| compound | symmetry | case | method | average volume per atom [A^3/atom] |
|---|---|---|---|---|
| N5NbTi4 | R-3m | +0.75% [11-20] uniaxial strain | PBE | 9.9 |